Q: What does HSE06 on r²SCAN geometries give for an O atom (bonded to 2 In and 2 Ga at 1.95 to 2.39 Å) in a-In-Ga-O (cation ratio In:Ga = 1:2) (defect-free, quenched sample 3) (remark: such values missed their lab check; a learned potential made the glass)?
A: The ¹⁷O quadrupolar coupling constant C_Q is -2.54 MHz.

Q: What does HSE06 on r²SCAN geometries give for an O atom (bonded to 1 Ga and 2 Zn; 3.75 Å from the defect) at an O vacancy holding two H (charge +2; as one H on metal and a hydroxyl; the missing O was bonded to 3 In and 1 Ga; nearest metals In at 2.1 Å, In at 2.2 Å, Ga at 2.4 Å, In at 2.4 Å and Ga at 3.7 Å) in amorphous In-Ga-Zn oxide (In:Ga:Zn = 3:2:1) (remark: such values missed their lab check; a learned potential made the glass)?
A: The ¹⁷O quadrupolar coupling constant C_Q is 5.62 MHz.

Task: estimate the DFT-r2SCAN result for rhodium impurity atoms dissolved in niobium mononitride (P-6m2) (rich limits set by the pure elements or spontaneous vacancies, ignoring other compounds) (remark: this method missed its lab check; this route is in doubt).
Answer: equilibrium activation energy Q for diffusion via N vacancies in the Nb-rich limit, measured from its lowest-energy site 6.95 eV and Q (V_N mechanism, equilibrium, N-rich, from the most stable site) 14.93 eV

Task: estimate the DD-PBE0 on HSE06 geometries result for La on Hf's site next to La on Hf's site in HfSiO4 (I41/amd) (charge -1, spin 1/2, about C2h symmetry, nucleus: O with 1 Si at 1.61 Å, 1 Hf at 2.16 Å and 1 La at 2.27 Å, 4.18 Å from the atom with the most spin, mean of 2 alike).
Answer: ¹⁷O isotropic hyperfine coupling constant -7.83 MHz, electron–nuclear dipolar coupling constant T for ¹⁷O (A∥ = A_iso + 2T) -8.07 MHz and integrated spin magnetization in the atom's Voronoi volume 0.046 electrons

Q: What does r²SCAN-D4/SMD//B3LYP-D4 give for Mo–O bond cleavage in MoO2(OH)-OMoO2OH (a cluster model of MoO3) by OH⁻ in aqueous solution (6 further explicit waters, etchant at 1 mol/L, hydrolysis) (remark: this method missed its lab check; includes the metal's uptake of water; the metal may hold too few waters; forms with a further bridge, which can be much lower, were left out)?
A: The G(reactant complex) − G(separated reactants) at 25 °C is -107.5 kJ mol⁻¹, the Gibbs energy of activation Δ‡G from separated reactants (molybdenum–oxygen bond cleavage, T = 25 °C) is -79.8 kJ mol⁻¹ and the relative Gibbs energy of the post-reaction complex (25 °C, separated reactants as zero) is -100.6 kJ mol⁻¹.

Q: What does ωB97M-V/SMD//B3LYP-D4 give for the aqueous oxidation of the Si-Si bond of SiH3-SiH3 (a cluster model of silicon) by HO2⁻ (no further explicit waters, etchant at 1 mol/L, multistep oxidation) (remark: this method missed its lab check; the change with temperature is unreliable; with so few waters the barrier may be far off)?
A: The largest free energy barrier at 80 °C measured from the reactants or any preceding minimum is 36.5 kJ mol⁻¹ and the lg(k/s⁻¹) per bond from Eyring theory at 80 °C and c(etchant) = 1 mol/L is 7.5.

Task: estimate the TASK result for an H interstitial near the Al2SiO5/GaN(0001) interface (0.3 Å into the GaN from interface 2, the N face, (000-1), of GaN against Al2SiO5, bonded to 1 N at charge +1, bonded to 1 Si at charge -1) (remark: one site in one model; a metastable level in HSE06; the H stays a proton, with its electrons on the stack's own atoms; the same calculation in HSE06 missed its lab check).
Answer: ε(0/-1) − E_VBM, GaN 1.71 eV

Task: estimate the rev-vdW-DF2 result for the reaction Co(tmeda)(CH3)Cl* → Co(tmeda)Cl* + CH3* on Co(0001) (tmeda: tetramethylethylenediamine) (remark: this method puts whole depositions too far uphill; a pose with a barely broken bond is lower).
Answer: ΔrE for separately adsorbed species -0.68 eV

Task: estimate the r²SCAN+rVV10 result for a ZrSSe (Se-Zr-S from the bottom) on ZrS2 bilayer with the ZrS2 layer on AbC and the ZrSSe layer on BcA sites (sites lettered from the bottom, anions in capitals, strained to a common lattice) (remark: not checked against measurements).
Answer: zone-center VBM energy with the top-side vacuum level set to zero -6.141 eV, fraction of the VBM probability density in layer 1 from the bottom 0.00 %, fraction of the VBM probability density in layer 2 from the bottom 100 %, conduction band minimum at M relative to the top vacuum level -5.262 eV, contribution of layer 1 from the bottom to the conduction band minimum 49 % and contribution of layer 2 from the bottom to the conduction band minimum 51 %

Task: estimate the r²SCAN+rVV10//rev-vdW-DF2 result for F(ads) as an atomic adsorbate on Al-terminated NiAl(100) (remark: the same calculation in rev-vdW-DF2 missed its lab check).
Answer: E_ads (negative if bound) -5.97 eV and formation energy referenced to gas-phase HF and H2 -2.29 eV

Q: What does DFT-HSE06 give for Re_In in indium aluminum arsenide (InAl3As4) (P-43m) (an ordered alloy)?
A: The 0–0 transition energy for electron capture starting from charge state +1 is 1.46 eV, the lattice reorganization energy λ (e⁻ capture, initial q = +1) is 0.09 eV, the vertical emission energy for radiative electron capture by the +1 state is 1.37 eV and the emission bandwidth at room temperature for electron capture by a center of charge +1 is 0.16 eV.

Task: estimate the rev-vdW-DF2 result for solid Sr(C17H29)2(thf) (C17H29 has SMILES CC(C)(C)c1cc(C(C)(C)C)[c-](C(C)(C)C)c1) (molecular crystal, space group P21/c, 4 formula units per primitive cell, hypothetical packing copied from the Ba analogue) (remark: this method missed its lab check on differences between like compounds; this functional's sublimation energies depend on the pseudopotentials).
Answer: electronic sublimation energy (no vibrational corrections) 171.3 kJ mol⁻¹, sublimation enthalpy at 298 K, estimated as the static lattice energy magnitude minus 2RT 166.3 kJ mol⁻¹, negative of the intermolecular contribution to the lattice energy (−U_inter) 182.7 kJ mol⁻¹ and ΔE_relax (isolated molecule, crystal geometry → optimized geometry) -11.4 kJ mol⁻¹

Task: estimate the DFT-r2SCAN result for a free-standing 1.21 nm diameter [110] nanowire of Ru2Al3 (I4/mmm) (37 atoms per repeat, as Al22Ru15, 300 K, current along the wire) (remark: not checked against measurements; magnetic here, unlike the bulk, perhaps spuriously; functionals differ widely on its moments).
Answer: ballistic conductance Gb 5.25 G₀, conductance per unit cross-section in the ballistic limit 0.354 ×10¹⁵ S/m², per-area ballistic conductance ratio (G/A)/(G/A)_bulk 0.690, electrical conductivity normalized to the bulk value for the same constant relaxation time 0.379 and G↑/(G↑ + G↓) in the ballistic limit (↑ = majority spin) 58 %

Task: estimate the PBEsol on HSE06 geometries result for Mo_Ga in β-gallia (C2/m) (charge 0, spin 3/2, on the Ga site with 6 O at a mean 2.00 Å, about Cs symmetry, nucleus: Ga with 4 O at 1.83 to 1.86 Å, 3.33 Å from the atom with the most spin) (remark: the isotropic part lacks core polarization).
Answer: A_iso(⁶⁹Ga) 16.5 MHz and axial hyperfine coupling constant b of ⁶⁹Ga (with A∥ = a + 2b) 0.74 MHz

Task: estimate the rev-vdW-DF2 result for free-standing 2H-WS2 monolayer with an adsorbed Zn atom (remark: its spin or shape changed in this method; such values missed their lab check).
Answer: transition level ε(+/0) measured from the VBM -0.36 eV, transition level ε(+/0) measured down from the CBM 2.22 eV and defect level ε(+1/0) with respect to the vacuum level -6.29 eV

Task: estimate the ωB97X-D3(BJ) result for the transition state of the gas-phase oxidative addition Ir(hfac)(CO) + CH3CH2I → Ir(C2H5)(hfac)I(CO) (singlet path; hfac: hexafluoroacetylacetonate).
Answer: imaginary frequency magnitude 356 cm-1 and Hirshfeld fragment charge (first reactant) -0.22 e